Computed values

Within r²SCAN+rVV10, Mg3ZnTe4 (I-42m) is found to have a ρ_calc of 4.20 g cm⁻³, a decomposition energy ΔE_d (compound minus competing phases) of 13 meV per atom and a cohesive energy per atom of 3.04 eV/atom.
Ba2NbN3 (C2/c) was studied in r²SCAN+rVV10, where its modulus of rigidity equals 32 GPa and its Young's modulus (Y) equals 84 GPa.